Simulation summary

According to r2SCAN+U+rVV10, MoOF3 in Cm has a mean Bader basin volume (Mo) of 9.4 Å³, a mean Bader basin volume (O) of 13.1 Å³ and a mean Bader basin volume (F) of 13.2 Å³.

According to r²SCAN, MoNi4Pd in F-43m has a unscreened plasma energy of free electrons of 3.08 eV, a lowest plasmon of 9.24 eV, a plasmonic quality −ε1/ε2 at 633 nm of 0.48, a sunlight absorbed by an opaque piece of 31 %, a daylight through a 10 nm film of 15 % and a mean interband ε2 from 800 to 2500 nm of 78.

According to r²SCAN, Hf2Mo3Si4 in P21/c has a resistivity times mean free path along worst axis of 23.6 ×10⁻¹⁶ Ω m².

At the r2SCAN+U level, EuGe2VO7 in C2 shows an electrons per atom (filled shells, Ge 4p) of 1.0, a band centre from the Fermi level (filled shells, Ge 4p) of -5.98 eV, an electrons per atom (filled shells, V 3d) of 3.0, a band centre from the Fermi level (filled shells, V 3d) of -3.00 eV, an electrons per atom (filled shells, O 2p) of 5.0 and a band centre from the Fermi level (filled shells, O 2p) of -4.29 eV.